First-principles data

We ran DFT-PBEsol on Ge-site Bi (BiGe) in Hf₂GeSb (P6₃/mmc) (1 in 8) and found that its near-Fermi-level density of states (DOS, window half-width ≈ 0.4 eV) is 0.465 states/eV per atom.
We ran r²SCAN+rVV10 on Pd-site In (InPd) in Y₄Pd₂Ag (R3̄m) (1 in 8) and found that its near-Fermi-level density of states (DOS, window half-width ≈ 0.4 eV) is 0.722 states/eV per atom.
We ran DFT-r2SCAN on Sc₃AsSeS (Imm2) and found that its near-Fermi-level density of states (DOS, window half-width ≈ 0.4 eV) is 0.456 states/eV per atom, its shear modulus (VRH average) is 58.21 GPa, its aggregate Young's modulus Y (VRH) is 144.5 GPa, its enthalpy of mixing ΔH_mix from the Immm end members Sc₃AsSe₂ and Sc₃AsS₂ is 4.550 meV per atom, its Poisson's ratio from the Hill-averaged bulk and shear moduli is 0.241 and its longitudinal wave velocity of the polycrystalline aggregate is 6.127 km/s.
We ran DFT-r2SCAN on Sn₄Ge₃ (P1) and found that its near-Fermi-level density of states (DOS, window half-width ≈ 0.4 eV) is 0.082 states/eV per atom.
We ran DFT-PBEsol on La₂Rh₄Ge₃Si (P4̄m2) and found that its near-Fermi-level density of states (DOS, window half-width ≈ 0.4 eV) is 0.600 states/eV per atom.
When a neutral Sn vacancy (site 1 of 3) in Ni2Au3CuSn6 (P-3m1) (36-atom cell) is calculated with HISS, the near-Fermi-level density of states (DOS, window half-width ≈ 0.4 eV) is 0.312 states/eV per atom.
We ran SOGGA on UPdGa (P6̄2m) and found that its near-Fermi-level density of states (DOS, window half-width ≈ 0.4 eV) is 1.842 states/eV per atom, its spin polarization ratio near the Fermi energy is 66.09 % and its largest on-site spin moment is 1.942 μ_B.
When La-site Y (YLa) in La₂Zn₄GaAl₃ (C222) (1 in 6) is calculated with DFT-r2SCAN, the near-Fermi-level density of states (DOS, window half-width ≈ 0.4 eV) is 0.280 states/eV per atom.